DFT results

| Crystal | Space group | Method | Remark | Mixing enthalpy with respect to I4/m IrPt4 and I4/m MoPt4 [meV per atom] |
|---|---|---|---|---|
| MoIrPt8 | P4/m | DFT (LDA) | doubtful: it includes the strain energy of another functional's geometry | -27.67 |